DFT results

orthorhombic SrCuNiAs2 [F222, #22] by revTPSS (remark: doubtful: it includes the strain energy of another functional's geometry) => energy of mixing from SrNi2As2 and SrCu2As2 in the I4/mmm structure 8.912 meV/atom